Crystal	System	Method	Remark	Result
diffusion of subsurface F toward the Al/Rh-terminated RhAl(110) surface	the most weakly bound atom of an adsorbed layer of 10.6 F atoms/nm² (8 per cell), with the others left on the surface, from its most stable site 2.15 to 4.3 Å deep to that on the surface	rev-vdW-DF2	not checked against measurements; the layer reconstructs the surface, and other reconstructions may be lower; metastable, as a structure with a displaced host atom lies over 1 eV lower	overall energy barrier without zero-point correction 0.21 eV; shift in activation energy due to zero-point vibrations -0.01 eV; pre-exponential factor at 300 °C 3.9e+12 s⁻¹
ZnF₂(110) with one added ZnF₂ unit	ligand transfer F* + TiCl4 → Cl* + TiFCl3, which hands Cl to the added Zn atom (originally bonded to 5 F), 1.65 nm² cell	r2SCAN+rVV10	this method missed its lab check on barriers; a higher saddle may lie on the way; a lower path may exist; a more strongly bound state lies off this path; the product has a lower form; the saddle may be that of another motion	largest cumulative energy rise from any state to a later one on the reaction and desorption pathway 1.58 eV
bare α-Al2O3(1-102)	etch step *Al + *OH + HF(g) → *Al-F + H2O(g) (HF turning OH into H2O; once the site has reacted with 1 HF), 1.22 nm² cell	HSE06-D3(BJ)//r2SCAN+rVV10	not checked against measurements; a better way to the gas may need less; a lower path may exist	max(E_later − E_earlier) over all pairs of states on the reaction pathway, desorption included 3.28 eV
six-coordinate site of α-AlF₃(011̄2)	ligand transfer F* + SiHCl(CH3)2 → Cl* + SiHF(CH3)2, which hands Cl to a top Al atom (originally bonded to 6 F), 1.92 nm² cell	RPBE//r2SCAN+rVV10	r2SCAN+rVV10 missed its lab check on barriers; a lower path may exist; a more strongly bound state lies off this path; the barrier may be largely the molecule's release from another site; the saddle may be that of another motion	largest cumulative energy rise from any state to a later one on the reaction and desorption pathway 0.87 eV
Ta(110) with a terrace F coverage of 7.3 nm⁻²	etch step *TaF3 + *F → TaF4(g) (the Ta is an adatom, and takes F from the terrace), 1.23 nm² cell	r2SCAN+rVV10	not checked against measurements; the open-shell product is less sure	largest cumulative energy rise from any state to a later one on the reaction and desorption pathway 2.81 eV
inward diffusion of N at the Si-terminated C49-TiSi2(021) surface	axes a < c < b, the most weakly bound atom of an adsorbed layer of 4.9 N atoms/nm² (4 per cell), with the others left on the surface, from its most stable site on the surface to that up to 2.37 Å deep	RPBE on rescaled rev-vdW-DF2 geometries	not checked against measurements; the real surface would probably be partly covered by its own adatoms	overall energy barrier without zero-point correction 1.40 eV
HfF₄(100) with one added HfF₄ unit	ligand transfer F* + HCl → Cl* + HF, which hands Cl to the added Hf atom (originally bonded to 6 F), 1.52 nm² cell	rev-vdW-DF2//r2SCAN+rVV10	r2SCAN+rVV10 missed its lab check on barriers; a more strongly bound state lies off this path	largest cumulative energy rise from any state to a later one on the reaction and desorption pathway 0.77 eV
F migration (outward) at Al₃Ti(110) (Al termination)	the most weakly bound atom of an adsorbed layer of 5.7 F atoms/nm² (4 per cell), with the others left on the surface, from its most stable site up to 2.15 Å deep to that on the surface	BEEF-vdW on rescaled rev-vdW-DF2 geometries	not checked against measurements; a lower route may have been missed	overall energy barrier without zero-point correction 1.17 eV